- rhombohedral lithium niobate (R3c, no. 161), ruthenium incorporated on the niobium sublattice: HSE06 distance from the Ru atom to its nearest neighbour, O (charge +3) 1.72 Å, displacement of the Ru atom from the lattice site (charge +3) 0.15 Å, distance from the Ru atom to its nearest neighbour, O (charge +2) 1.71 Å, displacement of the Ru atom from the lattice site (charge +2) 0.10 Å, distance from the Ru atom to its nearest neighbour, O (charge +1) 1.76 Å, displacement of the Ru atom from the lattice site (charge +1) 0.07 Å
- cubic SrTiO3 (Pm-3m), Ru on Sr's site: HSE06 distance from the Ru atom to its nearest neighbour, O (charge +4) 1.61 Å, displacement of the Ru atom from the lattice site (charge +4) 0.97 Å, distance from the Ru atom to its nearest neighbour, O (charge +2) 1.89 Å, displacement of the Ru atom from the lattice site (charge +2) 1.05 Å, distance from the Ru atom to its nearest neighbour, O (charge +1) 1.94 Å, displacement of the Ru atom from the lattice site (charge +1) 1.02 Å
- B-tantalum pentoxide, ruthenium incorporated on the tantalum sublattice: HSE06 distance from the Ru atom to its nearest neighbour, O (charge +3) 1.69 Å, displacement of the Ru atom from the lattice site (charge +3) 0.13 Å, distance from the Ru atom to its nearest neighbour, O (charge +2) 1.73 Å, displacement of the Ru atom from the lattice site (charge +2) 0.10 Å, distance from the Ru atom to its nearest neighbour, O (charge +1) 1.72 Å, displacement of the Ru atom from the lattice site (charge +1) 0.10 Å
- B-niobium pentoxide (C2/c, no. 15), ruthenium incorporated on the niobium sublattice: HSE06 distance from the Ru atom to its nearest neighbour, O (charge -3) 1.98 Å, displacement of the Ru atom from the lattice site (charge -3) 0.27 Å
- hafnium oxide (Pca2₁, no. 29), ruthenium incorporated on the hafnium sublattice: r2SCAN distance from the Ru atom to its nearest neighbour, O (charge 0) 1.95 Å, displacement of the Ru atom from the lattice site (charge 0) 0.26 Å, distance from the Ru atom to its nearest neighbour, O (charge -1) 2.03 Å, displacement of the Ru atom from the lattice site (charge -1) 0.25 Å, distance from the Ru atom to its nearest neighbour, O (charge -2) 2.10 Å, displacement of the Ru atom from the lattice site (charge -2) 0.43 Å
- anatase titanium dioxide, ruthenium in an interstitial position: HSE06 (remark: the guest may have taken a host atom's site) distance from the Ru atom to its nearest neighbour, O (charge +6) 1.75 Å, distance from the Ru atom to its nearest neighbour, O (charge +5) 1.84 Å, distance from the Ru atom to its nearest neighbour, O (charge +4) 1.91 Å
- PZT 50/50 (R3m, no. 160), ruthenium in an interstitial position: DD-RSH-CAM (remark: this charge state isn't settled) distance from the Ru atom to its nearest neighbour, O (charge 0) 2.10 Å
- α-quartz germanium dioxide (P3₁21, no. 152), ruthenium in an interstitial position: r2SCAN distance from the Ru atom to its nearest neighbour, O (charge +5) 1.83 Å, distance from the Ru atom to its nearest neighbour, O (charge +2) 2.06 Å, distance from the Ru atom to its nearest neighbour, O (charge +1) 1.98 Å, distance from the Ru atom to its nearest neighbour, O (charge 0) 2.09 Å
- tetragonal lead titanate, ruthenium incorporated on the lead sublattice: HSE06 distance from the Ru atom to its nearest neighbour, O (charge -1) 2.06 Å, displacement of the Ru atom from the lattice site (charge -1) 1.69 Å, distance from the Ru atom to its nearest neighbour, O (charge -2) 2.04 Å, displacement of the Ru atom from the lattice site (charge -2) 1.57 Å
- c-indium oxide, ruthenium in an interstitial position: DD-RSH-CAM distance from the Ru atom to its nearest neighbour, O (charge +5) 1.90 Å, distance from the Ru atom to its nearest neighbour, O (charge +4) 1.91 Å, distance from the Ru atom to its nearest neighbour, O (charge +3) 2.02 Å, distance from the Ru atom to its nearest neighbour, O (charge +2) 2.14 Å